DFT results

According to r2SCAN, U$_4$CeCN$_4$ (R$\bar{3}$m, #166) has an orbital-resolved DOS at E$_F$ for Ce 5d (eV⁻¹ per Ce atom) of 0.36, an orbital-resolved DOS at E$_F$ for Ce 4f (eV⁻¹ per Ce atom) of 1.47, an orbital-resolved DOS at E$_F$ for U 6d (eV⁻¹ per U atom) of 0.23, an orbital-resolved DOS at E$_F$ for U 5f (eV⁻¹ per U atom) of 1.53, an orbital-resolved DOS at E$_F$ for C 2p (eV⁻¹ per C atom) of 0.038 and an orbital-resolved DOS at E$_F$ for N 2p (eV⁻¹ per N atom) of 0.022.

According to r2SCAN, AgCuZrMg (F$\bar{4}$3m, #216) has an orbital-resolved DOS at E$_F$ for Zr 4d (eV⁻¹ per Zr atom) of 0.97, an orbital-resolved DOS at E$_F$ for Cu 3d (eV⁻¹ per Cu atom) of 0.10 and an orbital-resolved DOS at E$_F$ for Ag 4d (eV⁻¹ per Ag atom) of 0.055.

According to r2SCAN, MgTi4Ru5 (P4/mmm) has an orbital-resolved DOS at E$_F$ for Ti 3d (eV⁻¹ per Ti atom) of 0.35 and an orbital-resolved DOS at E$_F$ for Ru 4d (eV⁻¹ per Ru atom) of 0.32.

At the r2SCAN+rVV10 level, Ti$_2$PaK$_3$Te$_6$ (C2/m, #12) shows an orbital-resolved DOS at E$_F$ for Pa 6d (eV⁻¹ per Pa atom) of 0.075, an orbital-resolved DOS at E$_F$ for Pa 5f (eV⁻¹ per Pa atom) of 0.73, an orbital-resolved DOS at E$_F$ for Ti 3d (eV⁻¹ per Ti atom) of 0.77, an orbital-resolved DOS at E$_F$ for Te 5s (eV⁻¹ per Te atom) of 0.001 and an orbital-resolved DOS at E$_F$ for Te 5p (eV⁻¹ per Te atom) of 0.043.

At the r2SCAN level, SrCaRh2Zn (Imm2) shows an orbital-resolved DOS at E$_F$ for Sr 4d (eV⁻¹ per Sr atom) of 0.25, an orbital-resolved DOS at E$_F$ for Ca 3d (eV⁻¹ per Ca atom) of 0.18, an orbital-resolved DOS at E$_F$ for Rh 4d (eV⁻¹ per Rh atom) of 0.45 and an orbital-resolved DOS at E$_F$ for Zn 3d (eV⁻¹ per Zn atom) of 0.015.

According to r2SCAN, PdNi$_3$La$_2$P$_4$ (P$\bar{4}$m2, #115) has an orbital-resolved DOS at E$_F$ for La 5d (eV⁻¹ per La atom) of 0.25, an orbital-resolved DOS at E$_F$ for La 4f (eV⁻¹ per La atom) of 0.073, an orbital-resolved DOS at E$_F$ for Ni 3d (eV⁻¹ per Ni atom) of 0.48, an orbital-resolved DOS at E$_F$ for Pd 4d (eV⁻¹ per Pd atom) of 0.34 and an orbital-resolved DOS at E$_F$ for P 3p (eV⁻¹ per P atom) of 0.26.

According to r2SCAN, InAuPd$_3$Sr (P$\bar{6}$m2, #187) has an orbital-resolved DOS at E$_F$ for Sr 4d (eV⁻¹ per Sr atom) of 0.25, an orbital-resolved DOS at E$_F$ for Pd 4d (eV⁻¹ per Pd atom) of 0.18, an orbital-resolved DOS at E$_F$ for Au 5d (eV⁻¹ per Au atom) of 0.083, an orbital-resolved DOS at E$_F$ for In 5s (eV⁻¹ per In atom) of 0.063 and an orbital-resolved DOS at E$_F$ for In 5p (eV⁻¹ per In atom) of 0.49.

At the r2SCAN level, Sn$_3$AgSr$_2$ (Pmm2, #25) shows an orbital-resolved DOS at E$_F$ for Sr 4d (eV⁻¹ per Sr atom) of 0.35, an orbital-resolved DOS at E$_F$ for Ag 4d (eV⁻¹ per Ag atom) of 0.046, an orbital-resolved DOS at E$_F$ for Sn 5s (eV⁻¹ per Sn atom) of 0.037 and an orbital-resolved DOS at E$_F$ for Sn 5p (eV⁻¹ per Sn atom) of 0.36.

According to r2SCAN+rVV10, Bi$_5$SnCa$_8$ (I$\bar{4}$, #82) has an orbital-resolved DOS at E$_F$ for Ca 3d (eV⁻¹ per Ca atom) of 0.059, an orbital-resolved DOS at E$_F$ for Sn 5s (eV⁻¹ per Sn atom) of 0.002, an orbital-resolved DOS at E$_F$ for Sn 5p (eV⁻¹ per Sn atom) of 0.47, an orbital-resolved DOS at E$_F$ for Bi 6s (eV⁻¹ per Bi atom) of 0.002 and an orbital-resolved DOS at E$_F$ for Bi 6p (eV⁻¹ per Bi atom) of 0.14.

According to r2SCAN, Y2ScCu3 (P4/mmm) has an orbital-resolved DOS at E$_F$ for Y 4d (eV⁻¹ per Y atom) of 0.74, an orbital-resolved DOS at E$_F$ for Sc 3d (eV⁻¹ per Sc atom) of 0.77 and an orbital-resolved DOS at E$_F$ for Cu 3d (eV⁻¹ per Cu atom) of 0.097.

According to r2SCAN, LaAu8Ga4 (I4/mmm) has an orbital-resolved DOS at E$_F$ for La 5d (eV⁻¹ per La atom) of 0.71, an orbital-resolved DOS at E$_F$ for La 4f (eV⁻¹ per La atom) of 0.073, an orbital-resolved DOS at E$_F$ for Au 5d (eV⁻¹ per Au atom) of 0.10, an orbital-resolved DOS at E$_F$ for Ga 4s (eV⁻¹ per Ga atom) of 0.11 and an orbital-resolved DOS at E$_F$ for Ga 4p (eV⁻¹ per Ga atom) of 0.30.

According to r2SCAN, In$_6$CdRb (P4/mmm, #123) has an orbital-resolved DOS at E$_F$ for Cd 4d (eV⁻¹ per Cd atom) of 0.006, an orbital-resolved DOS at E$_F$ for In 5s (eV⁻¹ per In atom) of 0.047 and an orbital-resolved DOS at E$_F$ for In 5p (eV⁻¹ per In atom) of 0.29.